DFT results

Within optB88-vdW//rev-vdW-DF2, the surface reaction Ru(dmbd)(CO)3* -> Ru(CH3C(CH)C(CH2)CH3)(CO)3* + H* over the (0001) facet of Ru precovered with 7.5 NH per nm² (1.59 nm² cell, dmbd: 2,3-dimethylbutadiene) (remark: the same calculation in rev-vdW-DF2 missed its lab check on clean surfaces' barriers; a ligand is bound by another atom than usual; the layer has a lower arrangement that the search missed) is found to have an ETS − EIS, with the adsorbed reactant as initial state of 1.05 eV.

Within r2SCAN+rVV10//rev-vdW-DF2, the reaction Ir(C2H4)2(acac)* → Ir(C2H4)(acac)* + C2H4* on Ir(211) precovered with 1.6 acac per nm² (1.82 nm² cell, acac: acetylacetonate) (remark: the same calculation in rev-vdW-DF2 missed its lab check on clean surfaces' barriers; the layer has a lower arrangement that the search missed; the barrier may be too high, as the path starts above the reactants' lowest state; the layer rearranges into a higher form than its reference, and a lower one may exist; the search may have missed a lower arrangement of the layer; DFT didn't follow the whole path) is found to have an ETS − EIS, with the adsorbed reactant as initial state of 0.70 eV and an Ea,app (from the gas-phase reactant) of -2.04 eV.

Within r2SCAN+rVV10//rev-vdW-DF2, the elementary step CH3CH2OH(ads) → CH3CH2O(ads) + H(ads) on Mo(110) at a toluene precoverage of 1.1 nm⁻² (simulation cell of 1.75 nm² in the surface plane) (remark: the same calculation in rev-vdW-DF2 missed its lab check on clean surfaces' barriers) is found to have an ETS − EIS, with the adsorbed reactant as initial state of 0.18 eV and a reverse barrier referenced to the products adsorbed separately of 1.97 eV.

Within r2SCAN+rVV10//rev-vdW-DF2, the dissociation of adsorbed HCOOH into adsorbed CHOH and O on the Rh(211) surface precovered with 1.7 MeCp ligands per nm² (simulation cell of 1.78 nm² in the surface plane) (remark: the same calculation in rev-vdW-DF2 missed its lab check on clean surfaces' barriers; the layer has a lower arrangement that the search missed; the slab's lower magnetic state isn't used) is found to have an ETS − EIS, with the adsorbed reactant as initial state of 0.87 eV and a reverse barrier referenced to the products adsorbed separately of 1.15 eV.